DFT results

| compound | symmetry | method | result |
|---|---|---|---|
| CdHSF | Pmn21, orthorhombic | evGW0 | computed band gap 3.50 eV |
| Sc2GeS4 | P21/m, monoclinic | r²SCAN+rVV10 | bulk modulus 39 GPa |
| CsPd4TeSe | Amm2, orthorhombic | DFT-r2SCAN | volume 23.9 Å³/atom |
| Mg2Ti2C | P-3m1, trigonal | DFT-r2SCAN | shear modulus 52 GPa; Young's modulus 129 GPa |
| CaTl3 | Pm-3m, cubic | DFT-PBEsol | formation energy -0.29 eV/atom |
| Zr2AlSi | Amm2, orthorhombic | DFT-r2SCAN | formation energy -0.78 eV/atom |
| Fe6CoAl | P4/mmm, tetragonal | DFT-r2SCAN | bulk modulus 174 GPa |
| (010) Ca2PbZrO6 surface | P21/c, monoclinic | DFT-r2SCAN | surface energy 1.25 J/m2 |